First-principles data

* reaction AlCl(OH2)(g) + e⁻ → Al(OH2)(g) + Cl⁻(g): PBE0-D3(BJ)//ωB97X-D3(BJ) (remark: not checked against measurements; a structure keeps a stray imaginary mode) thermochemical threshold E_th(0 K) 1.55 eV
* protonolysis reaction MoOCl4(g) + N2H4(g) → MoO(NH2NH)Cl3(g) + HCl(g): PBE0-D3(BJ)//ωB97X-D3(BJ) (remark: the same calculation in ωB97M-V missed its lab check on activation energies) enthalpy of activation at 298 K (singlet pathway, from separated reactants) -37.7 kJ/mol
* gas-phase dissociation Ni(CO)2(py)⁺ → Ni(CO)(py) + CO⁺, py: pyridine: ωB97M-V//ωB97X-D3(BJ) (remark: not checked against measurements; the double hybrid and the other functionals disagree) 0 K dissociation energy 9.21 eV
* interstitial O at the coincidence interface of B20 CoSi(001) with Ta-terminated WC-type TaN(0001), one solute atom per 1.54 nm², matched at 8:21 surface cells, rotated by 0°, TaN strained by -0.5% and -1.5%: r2SCAN (remark: this method missed its lab check; an idealized interface, with no sites tried inside the TaN; may not be fully relaxed; the host has moments that may be an artifact; the interface was relaxed in a higher electronic state; the conductor would break within itself first) effect of solute on work of separation, per solute atom, Rice-Wang (positive = cohesion-enhancing, negative = embrittling), CoSi-side fracture surface carrying the solute -0.42 eV, change in interfacial work of separation ΔW_sep per area, solute on the CoSi side after fracture -0.04 J/m^2
* indium gallium oxide (amorphous, 1 In per 2 Ga), hydroxyl's H at interstitial H (charge +1): HSE06 on r²SCAN geometries (remark: such values missed their lab check, which had only other elements; a learned potential made the glass; some sites include a lasting rearrangement of the glass) site-averaged ²H NMR quadrupolar coupling magnitude C_Q (8 sites) 0.225 MHz, unsigned quadrupolar coupling C_Q of the ²H nucleus, lowest value among 8 sites 0.161 MHz, ²H C_Q magnitude (max. of 8 sites) 0.289 MHz, standard deviation (1σ) of the magnitude of the ²H quadrupolar coupling constant C_Q over 8 sites 0.042 MHz
* iridium monosilicide [Pnma], native Si interstitial (Si_i): r2SCAN (remark: not checked against measurements; the perfect crystal would probably distort at 0 K; the crystal distorts easily, so it may depend on the cell; may not be converged with the cell's size) effective formation energy at 300 °C and exact stoichiometry 3.01 eV
* monoclinic hafnium oxide, Li atom occupying a Hf lattice site (Li_Hf), net magnetization 0 μB (q = -1), 1 μB (q = -2), metastable geometry for q = -2: HISS (remark: one charge is never the lowest (negative U); one vibration describes it poorly; the host also self-traps holes; from an extrapolated curve; such barriers missed their lab check, and real ones can be far lower) Marcus barrier for hole capture in charge state -2 0.16 eV
* clean RuAl(110) slab, C atom (bonded to 3 H and B) of intact adsorbed BMe3, coverage 1.00 × 10¹⁴ cm⁻²: RPBE ΔSCF on r²SCAN+rVV10 geometries (remark: not checked against measurements) core-level C 1s binding-energy shift (relative to C bonded to 3 H and B in gaseous BMe3, after adding the adsorbate-free surface's work function) -1.90 eV
* beta-gallium oxide [C2/m], Fe atom occupying a Ga lattice site (Fe_Ga), charge 0, spin 5/2, on the Ga site with 6 O at a mean 2.00 Å, about Cs symmetry, nucleus: Ga with 6 O at 1.94 to 2.07 Å, 3.05 Å from the atom with the most spin, mean of 2 alike: HSE06 (remark: the isotropic part lacks core polarization) principal value of A(⁶⁹Ga) closest to zero 2.69 MHz, middle principal value of A(⁶⁹Ga) by magnitude 2.98 MHz, ⁶⁹Ga principal hyperfine coupling constant (largest in magnitude) 4.97 MHz
* the aqueous cleavage of the Si-N bond of Si(NH2)3-NHSi(CH3)3 (a cluster model of SiCN) by HF with H3O⁺, 3 further explicit waters, etchant at 1 mol/L, its parts already together, associative path: LC-ωPBE-D3(BJ)/SMD//B3LYP-D4 (remark: this method missed its lab check; the change with temperature is unreliable; probably overstates the barrier, as another protonated group would leave first; ωB97M-V's Si-N barriers are far below those from measured etch rates) common logarithm of the transition-state theory (TST) rate per bond per second with 1 molar pre-associated etchant at 80 °C 4.5
* the aqueous cleavage of the Si-Ge bond of SiH2(GeH3)-GeH3 (a cluster model of SiGe) by OH⁻ with N(CH3)4⁺, 3 further explicit waters, etchant at 1 mol/L, its parts already together, associative path: r²SCAN-D4/SMD//B3LYP-D4 (remark: this method missed its lab check) Gibbs free energy of the reactant complex relative to the separated reactants at 25 °C 27.2 kJ/mol, free-energy difference at 25 °C (first intermediate, an adduct, minus separated reactants) 23.7 kJ/mol, ΔG(IM2) relative to isolated reactants (bond cleaved, new group on central atom, T = 25 °C) 16.4 kJ/mol, ΔG(separated reactants → H-transfer TS3) at 25 °C 12.5 kJ/mol, G(product complex) − G(separated reactants) at 25 °C -51.9 kJ/mol
* molybdenum [Im-3m], free-standing (110) nanofilm (thickness 2.9 nm), 13 atomic layers thick, top surface covered by an ordered nitrogen overlayer at 7.1 atoms nm⁻², T = 300 K, current ∥ [001]: PBEsol on rescaled r²SCAN geometries (remark: not checked against measurements) G_ball/W (ΔE_F = -0.2 eV) 36.7 G₀/nm, G_ball/W (ΔE_F = -0.1 eV) 36.2 G₀/nm, G_ball/W (ΔE_F = +0.1 eV) 35.0 G₀/nm, G_ball/W (ΔE_F = +0.2 eV) 38.4 G₀/nm
* CsCl-type NiAl(110) / about 10 Å of melt-quenched Ta2N / CsCl-type NiAl(110) junction, lowest-E of 3 small models, layers in order from the bottom up, parallel close-packed rows: PBEsol + Landauer transport (remark: the same calculation in r2SCAN missed its lab check on sharp joins of pure metals; a learned potential made the glass; the film is partly ordered) resistance-area product 3.21 fΩ m², 1 − T̄ (T̄ = mean electron transmission probability) 77.0 %, Landauer conductance per unit cross-sectional area 0.2402 ×10¹⁵ S/m²
* antipolar orthorhombic (Pbca) HfO2 with Ce on 6.25% of the cation sites, clamped to the polar phase's (001) plane at 0% biaxial strain, in its own lowest orientation, one quasi-random Hf30Ce2O64 cell: r²SCAN+rVV10 average Bader charge per Ce atom 2.41 e, average Bader charge per Hf atom 2.73 e, average Bader charge per O atom -1.35 e
* clean Ru(0001), reaction [C5H7O2]* + Ru(C6H6)(chd) → [C5H7O2]Ru(C6H6)* + chd (Ru(C6H6)(chd) = (benzene)(1,3-cyclohexadiene)ruthenium) at a full inhibitor layer of acetylacetone (enol) (bound by Hacac → C5H7O2* + ½ H2; 2.5 per nm²), surface cell area 1.57 nm², p = 10 Pa: transition-state theory on optB88-vdW//r²SCAN+rVV10 (remark: not checked against measurements; from a constrained structure, not a true saddle; with estimated vibrations) log10 of the surface reaction rate constant relative to the adsorbed state, k in s⁻¹, T = 250 °C -13.4
* clean NiAl(110) slab, surface Al atom (bonded to 6 Ni and 3 Al, and to 2 O of the adsorbate; 0.1 Å above the adsorbate-free surface's top heavy atom) beside reacted H2O2 (split into 2 × OH (on Al and Ni)), coverage 1.08 × 10¹⁴ cm⁻²: PBEsol ΔSCF on r²SCAN+rVV10 geometries (remark: its lab check passed, but had no case like this; other products may be lower) Al 2p3/2 BE shift from the substrate signal 1.11 eV